Computed values

compound & case & method & remark & core-level C 1s binding-energy shift (relative to C bonded to H, C and 2 Co in gaseous CCTBA, after adding the adsorbate-free surface's work function) [eV] & initial-state part of the C 1s shift (relative to C bonded to H, C and 2 Co in gaseous CCTBA, after adding the adsorbate-free surface's work function) [eV] & final-state (screening) part of the C 1s shift (relative to C bonded to H, C and 2 Co in gaseous CCTBA, after adding the adsorbate-free surface's work function) [eV] \\
\hline
adsorbate-free Pt(111) & C atom (in C12H9Co2O6; bonded to C and 2 Co, and to Pt of the surface) of reacted dicobalt hexacarbonyl tert-butylacetylene (split into C12H9Co2O6 (on Pt) and H (on Pt)), θ = 0.94 nm⁻² & r2SCAN ΔSCF on r2SCAN+rVV10 geometries & not checked against measurements; other products may be lower & -1.09 & 1.60 & -2.69 \\